## amorphous SiO₂ with 4.1 Si-CH₃ per nm², recoil ejection of Si from the surface, Si knocked outward at 0° to the surface normal, starting 5.60 Å below the highest atom, 4 Si-O bonds to the substrate, 1.45 nm² supercell at 0 K
r²SCAN+rVV10 on r²SCAN geometries results
remark: not checked against measurements; a learned potential made the glass
frozen-atom removal energy (to take neutral Si far away with every atom frozen): 21.41 eV

## (110)-oriented Si slab with one Si-H bond per top atom, to which 0.8 HCl per nm² is then added, recoil ejection of SiCl from the surface, whole SiCl group kicked along the outward surface normal, 3 Si–Si bonds to the surface, group's Si atom 2.59 Å below the topmost atom, 1.25 nm² cell, 0 K
HSE06 on r²SCAN geometries results
remark: the same calculation in r2SCAN missed its lab check on differences between elements' cohesive energies
frozen-atom removal energy (to take neutral SiCl far away with every atom frozen): 6.65 eV

## bare m-HfO₂(-111) surface with HBr added (0.8 per nm²), recoil ejection of HfBr from the surface, HfBr kicked as a unit along the outward surface normal, shared ligands included, bound by 6 Hf-O and 2 Br-Hf bonds, Hf 2.03 Å below the topmost atom, 1.31 nm² supercell, T = 0 K
HSE06 on r²SCAN geometries results
remark: not checked against measurements
frozen-atom removal energy (to take neutral HfBr far away with every atom frozen): 23.85 eV

## bare TiN(100) + 16.8 O/nm², recoil ejection of O from the surface, O knocked outward at 0° to the surface normal, starting 3.24 Å below the highest atom, 2 O-Ti bonds to the substrate, 0.71 nm² supercell at 0 K
PBEsol on r²SCAN geometries results
remark: not checked against measurements
frozen-atom removal energy (to take neutral O far away with every atom frozen): 9.00 eV